Within SevenNet-0 (machine-learned potential), Ta4NbC5 (R-3m) is found to have a single-crystal elastic constant C44 of 176.4 GPa, a Poisson's ratio (Hill) of 0.317, a polycrystalline longitudinal sound velocity of 6.110 km s⁻¹, an aggregate shear-wave velocity V<sub>S</sub> of 3.164 km s⁻¹ and a Debye temperature Θ<sub>D</sub> from the average sound velocity of 469.9 K.
Within PBE+D3(BJ), monoclinic HfZrS<sub>4</sub> (P2/m) ((100) biaxial strain, ε = -1%) (remark: doubtful) is found to have a direction-averaged optical dielectric constant of 9.975 and a mean long-wavelength refractive index of 3.158.
HfSnSi2O8 (P2) was studied in LAK, where its electron effective mass equals 0.47 mₑ.
Within PBE, CaMn2As2 (P-3m1) (+1% biaxial strain in the (0001) plane) is found to have an atomic volume of 21.2 Å3/atom.
Within SCAN, A15 Mo3Ga (Pm-3n) (+2% biaxial strain in the (001) plane) is found to have a DOS within ~0.2 eV of E<sub>F</sub> of 0.474 states/eV per atom.
Within LDA, trigonal TiSeTe (P-3m1) ((0001) biaxial strain, ε = -1%) is found to have an atomic volume of 23.4 Å3/atom.
tetragonal NaKMnF<sub>4</sub> (I4mm) was studied in PET-OMat-S (machine-learned potential), where its atomic volume equals 16.2 Å3/atom.
W4S3Se5 (P3m1) (+1% biaxial strain in the (0001) plane) was studied in revTPSS, where its electron effective mass equals 0.41 mₑ.
hexagonal CaNi<sub>2</sub>Si (P6<sub>3</sub>/mmc) was studied in vdW-DF-cx (remark: doubtful: it includes the strain energy of another functional's geometry), where its formation energy equals -0.54 eV atom⁻¹.
Within r2SCAN, monoclinic PtNi<sub>5</sub> (P2/m) is found to have a net magnetization of 0.70 μ_B/atom.
trigonal Ge<sub>2</sub>Si (P3m1) (+1.5% uniaxial strain parallel to [11-20]) was studied in PET-MAD-S 1.6 (machine-learned potential), where its atomic volume equals 22.0 Å3/atom.
orthorhombic SiGe (Imm2) was studied in GFN1-xTB (tight binding), where its bulk modulus equals 71 GPa.